First-principles data

r²SCAN run on CuAgCdSiSe2Te2 (P1, no. 1) finished: conduction-band effective mass = 0.10 m0
vdW-DF-cx run on GeCO4 (I-4) finished: conduction-band effective mass = 0.85 m0